DFT results

reaction Ta(NH)* → TaN* + H* on N-terminated ε-TaN(10-11)
functional: harmonic transition-state theory on RPBE//rev-vdW-DF2
lg(k_fwd/s⁻¹) at 200 °C: 4.3
lg(k_fwd/s⁻¹) at 300 °C: 5.8
lg(k_fwd/s⁻¹) at 400 °C: 6.8
log10 of the reverse rate coefficient in s⁻¹ per surface site at 300 °C, for unit coverages of the reacting species: -1.5

amorphous In-Ga-Zn oxide (In:Ga:Zn = 4:1:1), O atom (neighbours In at 2.10 Å (which has 5 O), In at 2.12 Å (6 O), In at 2.26 Å (6 O), In at 2.28 Å (5 O); 3.62 Å from the defect) at interstitial H (charge -1; as H on metal; nearest metals Zn at 1.7 Å, In at 2.1 Å, Ga at 2.2 Å, In at 3.2 Å and In at 3.7 Å)
functional: HSE06 on r2SCAN geometries
remark: such values missed their lab check; a learned potential made the glass; usually not the lowest form at this charge; includes a lasting rearrangement of the glass
C_Q (e²qQ/h) of ¹⁷O: 3.06 MHz
asymmetry parameter η of the electric field gradient tensor: 0.31

reaction [Co(OH)3(H2O)]⁻(aq) ⇌ [Co(OH)4]²⁻(aq) + H⁺(aq)
functional: ωB97M-V/SMD//B3LYP-D4 with no outer waters and a literature proton hydration energy
remark: this method missed its lab check; the method's mean absolute error on like measurements is 4.1 log units
pK_a at 25 °C: 15.3
standard molar Gibbs energy of reaction at 25 °C: 87.4 kJ mol⁻¹

interstitial O in amorphous In-Ga-Zn oxide (In:Ga:Zn = 2:1:3), at a site where it rests at charge 0 as a peroxide ion, with O bonded to In at 2.09 Å, In at 2.19 Å, and O bonded to In at 2.20 Å, Zn at 2.24 Å
functional: HSE06
remark: a learned potential made the glass; not checked against measurements, and a related check on crystals missed; the RPA puts such levels lower in energy; one site in one model
transition level ε(0/2-) measured down from the CBM: 0.92 eV

perovskite-type SrSnO3, (001) film at +2% biaxial strain, space group Pnma, pseudocubic axes a ≤ b
functional: PBEsol on r2SCAN+rVV10 geometries
remark: not checked against measurements
avg. Sr Born effective charge (BEC, aa component): 2.55 e
bb component of the Born effective charge tensor averaged over Sr sites: 2.55 e
average Born effective charge of Sr along the c axis: 2.47 e
avg. Sn Born effective charge (BEC, aa component): 4.34 e
bb component of the Born effective charge tensor averaged over Sn sites: 4.34 e
average Born effective charge of Sn along the c axis: 4.23 e

hexagonal AlNTi2 [P6_3/mmc], interstitial hydrogen diffusion, no tunneling, in the slowest direction, along [001]
functional: RPBE + harmonic transition-state theory on rescaled r2SCAN geometries and vibrations
remark: not checked against measurements
log₁₀[D(100 °C)/(m² s⁻¹)]: -43.7
log₁₀[D(400 °C)/(m² s⁻¹)]: -26.4
log₁₀[D(800 °C)/(m² s⁻¹)]: -18.5
activation energy for diffusion from the Arrhenius slope at 400 °C: 2.85 eV
log₁₀ of the diffusivity prefactor in m²/s at 400 °C: -5.1

cubic nickel monoaluminide [Pm-3m], vacancy-mediated germanium diffusion, on Al's site, paired with a vacancy of Al
functional: PBEsol on r2SCAN geometries
remark: not checked against measurements; an upper bound; activation energies built on it missed their lab check
barrier to long-range 3D migration: 1.99 eV
maximum saddle-point energy of the dopant-moving jumps, with the lowest dopant–vacancy pair as zero: 1.54 eV

polar orthorhombic (Pca21) Hf0.25Zr0.75O2 with Y on 12.5% of the cation sites and compensating vacancies on 3.12% of the O sites, stress-free, one quasi-random Zr21Hf7Y4O62 cell, single domain, axis 1 the long one and 3 along the polarization as counted from fluorite
functional: LDA
remark: not checked against measurements; a more distorted form of the stress-free polar phase is lower
piezoelectric coefficient e33: -0.80 C m⁻²
piezoelectric coefficient e31: 0.86 C m⁻²
piezoelectric coefficient e32: -0.89 C m⁻²
piezoelectric coefficient e15: 0.32 C m⁻²
piezoelectric coefficient e24: 0.95 C m⁻²

one Sr atom on free-standing pristine graphene
functional: rev-vdW-DF2 on r2SCAN+rVV10 geometries
remark: not checked against measurements; assumes that the spin changes freely
trans-sheet penetration energy barrier measured from the as-landed position: 12.53 eV

(101) face of alpha-cristobalite SiO2 carrying 4.9 hydroxyls per square nanometre as single silanols, S atom (in a molecule with no bond to the surface; bonded to 3 O and C) of intact adsorbed MeSO3H, coverage 0.61 per nm²
functional: HSE06 ΔSCF on r2SCAN+rVV10 geometries
remark: not checked against measurements
ΔEB(S 2p3/2) relative to gas-phase MeSO3H (S bound to 3 O and C): -0.53 eV

WOF4 + N2H4 → WO(NH2NH)F3 + HF (gas-phase protonolysis)
functional: transition-state theory with Eckart tunneling on PW6B95-D3(BJ)//ωB97X-D3(BJ)
remark: the same calculation in ωB97M-V missed its lab check on rates
log10 of the bimolecular rate constant in cm³/(molecule·s) at 100 °C (high-pressure limit): -15.8
log10 of the bimolecular rate constant in cm³/(molecule·s) at 200 °C (high-pressure limit): -15.6
log10 of the bimolecular rate constant in cm³/(molecule·s) at 300 °C (high-pressure limit): -15.4
log10 of the bimolecular rate constant in cm³/(molecule·s) at 400 °C (high-pressure limit): -15.2

non-crystalline InGaZnO4 formed by cooling at 270 kelvin per picosecond, In atom (neighbours O at 2.07, 2.07, 2.13, 2.36 and 2.38 Å; nearest metal Ga at 2.96 Å), defect-free, quenched sample 7
functional: r2SCAN
remark: not checked against measurements; a learned potential made the glass
initial-state ΔBE(In 1s) vs. the In mean in the defect-free film: 0.36 eV

W in place of one Sc atom 2.6 Å below the Sc-terminated ScSi(010) surface, axes c < a < b
functional: BEEF-vdW on rescaled rev-vdW-DF2 geometries
remark: the same calculation in rev-vdW-DF2 missed its lab check on pure metals; run without spin, though it may be magnetic; reference state: run without spin, though it may be magnetic
impurity segregation energy, E(this site) − E(same site type 4.8 Å deep): 0.18 eV

[Fe(OH)(H2O)5]²⁺(aq) ⇌ [Fe(OH)2(H2O)4]⁺(aq) + H⁺(aq)
functional: ωB97M-V/C-PCM//B3LYP-D4 with no outer waters and a literature proton hydration energy
remark: the same calculation in ωB97M-V/SMD missed its lab check
pK_a at 25 °C: -3.3

hexagonal Be5Hf [P6/mmm], r2SCAN structure
functional: r2SCAN with spin–orbit coupling
ρλ along the a axis at constant λ: 17.2 ×10⁻¹⁶ Ω m²
ρ₀λ product along c (constant mean free path approximation): 21.9 ×10⁻¹⁶ Ω m²
ρλ product (constant mean free path, from the direction-averaged conductivity): 18.5 ×10⁻¹⁶ Ω m²

amorphous Ga-Zn-O with Ga:Zn = 1:5, Zn atom (bonded to 4 O; 2.60 Å from the defect) at interstitial H (charge -1; as H on metal; nearest metals Zn at 1.6 Å, Zn at 1.8 Å, Zn at 2.6 Å, Ga at 2.9 Å and Zn at 3.2 Å)
functional: r2SCAN
remark: not checked against measurements; a learned potential made the glass; usually not the lowest form at this charge; without the cell's charged background, about 0.2 eV higher per unit of positive charge; with the core hole its sign may differ
initial-state ΔBE(Zn 1s) vs. the Zn mean in the defect-free film: -0.76 eV
initial-state Zn 1s core-level binding energy shift relative to the same atom in the defect-free structure: -0.09 eV